DFT results

aqueous conversion of [Co(CH3S)(H2O)5]⁺ (octahedral, quartet, ligand bound by 1 thiol S) to [Co(CH3S)(H2O)4]⁺ (trigonal bipyramidal, quartet, ligand bound by 1 thiol S), balanced by liquid water; ligand, in any protonation state: methanethiolate | LC-ωPBE-D3(BJ)/SMD//B3LYP-D4 with no outer waters (remark: not checked against measurements) | standard-state Gibbs free energy change (25 °C): -1.9 kJ/mol
gas-phase dipolar dissociation e⁻ + SbO → Sb⁺ + O⁻ + e⁻ | PBE0-D3(BJ)//ωB97X-D3(BJ) (remark: not checked against measurements; an atom's spin-orbit lowering may be too small) | reaction threshold energy from thermochemistry at 0 K: 11.38 eV
alpha-cristobalite SiO2 (101) surface carrying 4.9 × 10¹⁴ single silanols/cm², band of the twist of CH2 bonded to two C (one mode per cell) at the reacting site after the step O-H* + Si(nPr)Cl3 → O-Si(nPr)Cl2* + HCl, 1.6 nm² surface cell | rev-vdW-DF2 (remark: not checked against measurements; the product may have lower forms) | surface-normal component of the infrared intensity per cell: 0.0 km/mol
Cu native-oxide surrogate, Cu2O(100) with 5.6 bridging OH per square nanometer, reaction O-H* + SiMe2(NMe2)2 → O-SiMe2(NMe2)* + HNMe2 (SiMe2(NMe2)2 = bis(dimethylamino)dimethylsilane), 10 Pa gas pressure, 1.43 nm² cell | transition-state theory on HSE06-D3(BJ)//r2SCAN+rVV10 (remark: not checked against measurements) | Arrhenius activation energy for desorption of the gaseous product at 250 °C: 0.38 eV | lg(k_des/s⁻¹) for gaseous product desorption, T = 250 °C: 12.1